First-principles data

TaV3Te8 (P-6m2) by r²SCAN+D3(BJ) → density of states within about 0.4 eV of the Fermi level 0.429 states/eV per atom, spin polarisation near the Fermi level 34.38 %, largest spin moment on one atom 1.374 μB
Ti3TaAl8 (Amm2) by GGA-PBEsol → density of states within about 0.4 eV of the Fermi level 0.445 states/eV per atom